First-principles data

According to rev-vdW-DF2, BHF2(ads) → BHF(ads) + F(ads) on the Ir(211) surface (remark: not checked against measurements) has a reaction energy with each species adsorbed separately of 0.09 eV.
At the DD-PBE0 level, N on O's site in amorphous In-Ga-Zn oxide (In:Ga:Zn = 2:1:1) (mean over sites, Fermi level at the conduction band minimum, against ½N2 and ½O2) (remark: a learned potential made the glass; not checked against measurements, and a related check on crystals missed) shows an energy required to form the defect in charge state +1 of 5.86 eV and an energy required to form the defect in charge state -1 of 3.62 eV.
According to DFT-r2SCAN, a Ga atom (neighbours O at 1.83, 1.85 and 1.91 Å; H at 1.62 Å; nearest metal Ga at 2.86 Å; 1.62 Å from the defect) at an O vacancy holding one H (charge 0; as H on metal; the missing O was bonded to 1 In and 3 Ga; nearest metals Ga at 1.7 Å, In at 2.2 Å, Ga at 2.3 Å, Ga at 2.4 Å and Ga at 3.0 Å) in amorphous oxide with a metal composition of In:Ga:Zn = 1:3:2 (remark: a learned potential made the glass; this form is never the stable one in HSE06) has a spin-up minus spin-down s-electron count in the atomic PAW sphere of 0.011 electrons, a np↑ − np↓ within the atomic PAW sphere of 0.024 electrons and a d-orbital spin population in the atom's PAW sphere of 0.004 electrons.
According to r²SCAN+rVV10, SrHfO3 with the perovskite structure ((110) film, biaxial ε∥ = -2%, SG Pnma) (remark: not checked against measurements) has a fractional contribution of oxygen to the valence band edge of 0.93, a fractional contribution of hafnium to the valence band edge of 0.06, a Hf character of the CBM of 0.82, a Sr character of the CBM of 0.13 and an O character of the CBM of 0.05.